Simulation summary

Within DFT (r2SCAN), KNaTeBr6 (space group P312) (+1% uniaxial strain along [11-20]) is found to have a c of 6.997 Å, a density ρ of 3.367 g/cc, a mean nearest-neighbour distance of 2.817 Å, a shortest center-to-vertex distance in the Br coordination polyhedron of 2.728 Å, a maximum first-shell bond length around bromine of 3.313 Å and a strain averaged over the two transverse directions of -0.414 %. Within DFT (r2SCAN), orthorhombic MnCoNi₄ intermetallic (space group Pmm2, orthorhombic) (remark: doubtful: two programs disagree under PBEsol) is found to have a c of 7.571 Å. LaLuCu2O2Se2 (space group P4mm) (-2.4% uniaxial strain along [100]) was studied in DFT (r2SCAN), where its c equals 8.873 Å, its density ρ equals 7.796 g/cc, its mean nearest-neighbour distance equals 2.360 Å, its shortest center-to-vertex distance in the Se coordination polyhedron equals 2.480 Å, its maximum first-shell bond length around selenium equals 2.514 Å and its strain averaged over the two transverse directions equals 0.733 %. tetragonal AgGaCl₄ (silver tetrachlorogallate) (space group I4̄, tetragonal) was studied in hybrid DFT (HSE06), where its c equals 10.44 Å, its density ρ equals 2.746 g/cc and its mean nearest-neighbour distance equals 2.262 Å.